r²SCAN+rVV10 run on LaAuSe2 (Pbcm), (001) surface, ending in half a plane of AuSe over LaSe, from the bulk band edges finished: electron affinity χ = 4.44 eV
r²SCAN run on Ag3NSeO3(11-20) surface (R3c), Ag termination above O, from the bulk band edges finished: electron affinity χ = 4.52 eV
r²SCAN+rVV10 run on ordered Hg0.5Zn0.5Se(110) surface (Pna21), ZnSe termination above ZnSe, from the bulk band edges finished: electron affinity χ = 5.19 eV
HSE run on Al2S3 (aluminium sulfide) (I41/amd), (110) face, a half-occupied layer of Al3S6 termination above Al, from the bulk band edges finished: electron affinity χ = 4.31 eV
r²SCAN run on Sn4(C2O4)(PO4)2 (P21/c), (010) surface, ending in O (out of CO) over Sn, O (out of SnO), O, P, O, Sn (out of SnO), C (out of CO), 4 O, CO, Sn, SnO, O, O, P, P, O, O, SnO, Sn, CO and 4 O, from the bulk band edges finished: electron affinity χ = 3.74 eV
r²SCAN+rVV10 run on ordered Hg0.125Cd0.875Te(110) surface (F-43m), Cd4Te4 termination above HgCd3Te4, from the bulk band edges finished: electron affinity χ = 4.58 eV
HSE run on hieratite (potassium fluorosilicate), (111) face, K termination above 3 F, from the bulk band edges finished: electron affinity χ = -0.43 eV
r²SCAN run on hafnon (hafnium silicate), (100) face, O termination above HfSiO2, from the bulk band edges finished: electron affinity χ = 2.29 eV
r²SCAN run on Sr2V2O7 (strontium pyrovanadate) (C2/m), (010) face, Sr termination above 2 O, from the bulk band edges finished: electron affinity χ = 1.75 eV
HSE run on CuNa2F4(010) surface (P21/c), F termination above Na, from the bulk band edges finished: electron affinity χ = 2.34 eV
HSE run on Ag2CdSnSeS3 (Cm), (111) surface, ending in S over Sn, from the bulk band edges finished: electron affinity χ = 4.88 eV
HSE run on Ta2O5 (tantala) (Pbam), (110) face, O termination above O and Ta, from the bulk band edges finished: electron affinity χ = 3.81 eV; vs measured: Ta2O5 (phase not stated): electron affinity 3.2 eV